Simulation summary

The reaction SiF4(g) → SiF3* + F* (dissociative adsorption; SiF3 goes to the Ge rest atom and F to the Ge adatom) at an adatom and the nearest rest atom (bare Ge and bare Ge) on clean Ge(111)-2×2 with adatoms (1.66 nm² cell) was studied in r²SCAN+rVV10, where its R(Si-Ge) in the transition-state geometry, new bond equals 2.39 Å, its R(F-Ge) in the transition-state geometry, new bond equals 2.01 Å, its TS bond length of the Si–F bond that is cleaved equals 1.96 Å and its lower-bound estimate of the transition structure's imaginary frequency equals 78 cm-1.